Simulation summary

compound, space group, method, ionisation energy of a hydrogen-like donor [meV], effective donor Bohr radius aD [Å], static relative permittivity εr screening a point charge
2H-LiTaS2, P63/mmc, DFT-r2SCAN, 38.5, 13.4, 13.8